First-principles data

At the r²SCAN level, orthorhombic GaCrSe3 (No. 62) shows a valence-band separation Ev1 − Ev2 within the VBM spin channel of 0.00 eV.

At the r²SCAN level, LaZn2Ga4 (Cmmm) shows an absolute value of eQV_zz/h at the zinc nucleus of 6.38 MHz and a highest-frequency Zn NQR line of 1.90 MHz.